{"formula": "InGaNAs", "sg": "#8", "case": "(010) surface, thickness t = 3.7 Å", "xc": "HSE06", "theoretical smallest direct gap [eV]": 2.356}